[DFT (r2SCAN)] amorphous indium gallium zinc oxide with an atomic ratio of In:Ga:Zn = 2:1:3, O atom (bonded to 4 In; 2.91 Å from the defect) at interstitial H (charge +1; as a hydroxyl; nearest metals Zn at 2.4 Å, Zn at 2.4 Å, In at 2.5 Å, In at 2.6 Å and In at 2.7 Å) (remark: such values missed their lab check; a learned potential made the glass): C_Q (e²qQ/h) of ¹⁷O = -0.83 MHz, quadrupole asymmetry parameter η = 0.73
[PBEsol on HSE06 geometries] α-Al₂O₃, Hf_Al–v_Al center, charge -3, spin 1/2, about C1 symmetry, nucleus: Al with 6 O at 1.81 to 2.03 Å, 3.57 Å from the atom with the most spin: N↑ − N↓ in the atom's Voronoi cell = 0.007 electrons